First-principles data

DFT-LDA run on intermetallic Pt7Pd2 (space group P-31m, no. 162) finished: DOS near EF (about ±0.2 eV) = 1.896 states/eV per atom
r²SCAN run on intermetallic Ti6Co7 (space group R-3m, no. 166), (10-11) surface, 4.0 Å film (remark: doubtful) finished: DOS near EF (about ±0.2 eV) = 0.963 states/eV per atom, spin polarization near EF = -14.59 %, maximum local spin moment = 1.904 μB
GGA-PBEsol run on intermetallic IrRhZnSn, (110) thin film, about 9 Å thick, with Pt for the outermost Ir finished: DOS near EF (about ±0.2 eV) = 0.315 states/eV per atom
r²SCAN run on intermetallic Sc2RuIr, (110) thin film, about 9 Å thick, with Ag for the outermost Ir finished: DOS near EF (about ±0.2 eV) = 0.561 states/eV per atom
r²SCAN run on rubidium, (001) thin film, about 11 Å thick, with Cs for the outermost Rb (remark: doubtful) finished: DOS near EF (about ±0.2 eV) = 1.151 states/eV per atom
HISS run on Pd6AuZn2, (010) film, about 11 Å thick ({001} on the underlying tetragonal axes), with Cu for the outermost Pd finished: DOS near EF (about ±0.2 eV) = 0.256 states/eV per atom
GGA-PBEsol run on LaPt2Ga (space group P63/mmc), (10-10) surface, 15.2 Å film finished: DOS near EF (about ±0.2 eV) = 0.503 states/eV per atom
r2SCAN+D3(BJ) run on Nb2Se (space group P4/nmm), sheet, 2 layers finished: DOS near EF (about ±0.2 eV) = 0.586 states/eV per atom
DFT-LDA run on TaMoNiAl (space group F-43m), (110) surface, 10.8 Å film finished: DOS near EF (about ±0.2 eV) = 0.832 states/eV per atom
r²SCAN run on lanthanum bismuth selenide La3BiSe2 (space group P-3m1, no. 164), (10-10) surface, 3.8 Å film (remark: doubtful) finished: DOS near EF (about ±0.2 eV) = 0.157 states/eV per atom
AM05 run on intermetallic Au2Zn3 (space group Fdd2, no. 43), (100) surface, 9.2 Å film finished: DOS near EF (about ±0.2 eV) = 0.301 states/eV per atom
GGA-PBEsol run on lanthanum cobalt nitride La6Co2N (space group C2/m, no. 12), (110) surface, 7.5 Å film finished: DOS near EF (about ±0.2 eV) = 1.101 states/eV per atom
r2SCAN+SOC run on intermetallic CuSn4 (space group P4/nbm, no. 125), (101) surface, 4.3 Å film finished: DOS near EF (about ±0.2 eV) = 0.444 states/eV per atom
v2-sregTM run on intermetallic NdAgSn (space group P63mc, no. 186) finished: DOS near EF (about ±0.2 eV) = 1.933 states/eV per atom, spin polarization near EF = 79.44 %, maximum local spin moment = 3.066 μB
GGA-PBEsol run on vanadium tungsten silicide V2WSi2, (100) thin film, about 10 Å thick (on the ordered crystal's own axes), with Ta for the outermost V finished: DOS near EF (about ±0.2 eV) = 0.669 states/eV per atom
HSE12 run on intermetallic LaPdAuSn2 (space group P4/nmm, no. 129), (100) surface, 9.2 Å film finished: DOS near EF (about ±0.2 eV) = 0.417 states/eV per atom